{"compound": "β-silicon nitride", "space_group": "P63/m, no. 176", "system": "carbon replacing nitrogen (C_{N}), Wyckoff 2c N site on the threefold axis, charge state +1, C displaced off the site", "method": "PBEsol", "C self-force constant along the softest principal axis [eV/Å²]": 14.7, "C self-force constant in the principal direction of intermediate stiffness [eV/Å²]": 27.9, "largest eigenvalue of the on-site force-constant matrix of C [eV/Å²]": 27.9}